Q: What does r2SCAN give for ScRuZn [I4mm]?
A: The reflectivity at 450 nm is 48 %, the reflectivity at 550 nm is 45 %, the reflectivity at 633 nm is 50 % and the reflectivity at 650 nm is 51 %.

Q: What does r2SCAN give for MoMnCo [Imma, orthorhombic]?
A: The L* value is 83, the CIE 1976 a* coordinate is -2, the b* is 0.00 and the chroma C* is 2.

Q: What does r2SCAN give for Tl3Sc2PuS6 [C2/m, monoclinic]?
A: The conduction-band effective mass is 22.00 m_e.

Q: What does r2SCAN give for YMnNi2 [R-3m]?
A: The Im ε_inter at ħω = 3 eV is 12 and the Im ε_inter at ħω = 5 eV is 6.1.